DFT (r2SCAN) run on CuNbO3 [R-3, no. 148] finished: computed E_g = 1.30 eV; vs measured: CuNbO3 (monoclinic, C2/m): band gap = 2.0 eV
DD-r²SCANH run on CAl4Cl6O [R3m, no. 160], at 2 GPa finished: computed E_g = 4.36 eV
DFT-PBEsol run on PdNi4Cu4In3 [P3m1, no. 156], at 6 GPa finished: computed E_g = 0.00 eV
DFT-PBEsol run on Al3In2P2Sb3 [Cm], on the lattice of Al3In2As2Sb3 finished: computed E_g = 0.52 eV
DFT (r2SCAN) run on Mo5Ru3Ni2 [Cm, no. 8], at 7.5 GPa finished: computed E_g = 0.00 eV
hybrid DFT (HSE06) run on rocksalt lead(II) selenide [Fm-3m, no. 225], at 2 GPa finished: computed E_g = 0.67 eV; vs measured: PbSe (Fm-3m) at ambient pressure: band gap = 0.28 eV (300 K)
hybrid DFT (HSE06) run on stannite Cu2ZnGeS4 [I-42m] finished: computed E_g = 1.77 eV; vs measured: band gap = 2.25 eV (stannite, 300 K, direct)
hybrid DFT (HSE06) run on Cu2ZnGeTe4 [I-42m], +1% biaxial strain in the (110) plane finished: computed E_g = 0.26 eV